HSE06 ΔSCF on r²SCAN+rVV10 geometries predicts that a C atom (in C9H17HfN2O3; bonded to H, 2 C and Hf; C-C 1.42 to 1.52 Å, C-Hf 2.43 Å; one of 2 alike) of the adsorbed product of the step O-Hf(C5H5)(NMe2)2* + O3 → O-Hf(NMe2)2(C5H5O3)* (earlier: HfCp(NMe2)3 binds at O-H and loses NMe2 as HNMe2) on hydroxylated (-111) surface of monoclinic HfO2 with 2.3 terminal and 2.3 bridging OH groups per nm² (coverage 0.76 per nm²) (remark: its lab check passed, but had no case like this; the product may have lower forms) has a C 1s binding energy (referenced to the vacuum level of the adsorbate-free surface, calibrated to one measured line) of 288.85 eV.
B2GP-PLYP-D3(BJ)//ωB97X-D3(BJ) predicts that the process CF3CH2OH(g) + e⁻ → OCH2CF3⁺(g, rearranged) + H(g) + 2e⁻ (parent molecule: 2,2,2-trifluoroethanol) (remark: this method's mean absolute error is over its lab check's limit) has a 0 K thermochemical limit for the reaction of 12.24 eV.